{"formula": "Zr2VSi2", "sg": "P4/mbm", "xc": "r2SCAN meta-GGA", "formation energy per atom [eV/atom]": -0.8}
{"formula": "Mo3SClF23", "sg": "P1", "xc": "optB86b-vdW", "formation energy per atom [eV/atom]": -2.3}
{"formula": "Na2LiBa4AgTe4F4", "sg": "P-4m2", "xc": "r2SCAN+rVV10", "formation energy per atom [eV/atom]": -2.4}
{"formula": "AlGeTe", "sg": "P-3m1", "xc": "r2SCAN+D4", "formation energy per atom [eV/atom]": -0.3}
{"formula": "TeS", "sg": "P3221", "xc": "r2SCAN+rVV10", "formation energy per atom [eV/atom]": 0.0}
{"formula": "Y9Co8Al7", "sg": "Pm", "xc": "r2SCAN meta-GGA", "formation energy per atom [eV/atom]": -0.3}
{"formula": "NiCu2In5Sn", "sg": "P4/mbm", "xc": "r2SCAN meta-GGA", "formation energy per atom [eV/atom]": 0.0}
{"formula": "Ti2CdN", "sg": "R-3m", "xc": "r2SCAN meta-GGA", "formation energy per atom [eV/atom]": -1.1}